| formula | symmetry | case | functional | result |
|---|---|---|---|---|
| Tl₂Sc₂As₂O | I4/mmm | in the unit cell of K₂Sc₂As₂O | HSE | DOS within ~0.2 eV of EF 0.077 states/eV per atom |
| MnGaAl₃ | Imma | magnetic moments reversed on every other (110) plane | SOGGA | DOS within ~0.2 eV of EF 0.551 states/eV per atom; maximum spin magnetic moment on a single atom 0.000 Bohr magnetons; ΔE vs. FM start 11.09 meV per Mn atom |
| Rb₂CuPo₂ | Ibam | +1.5% (001) biaxial strain, out-of-plane dimension fixed | LDA | DOS within ~0.2 eV of EF 0.926 states/eV per atom |
| AgAlS2 | Ama2 | - | GGA-PBEsol | ΔE relative to the I4̄2d configuration 96.11 meV per atom |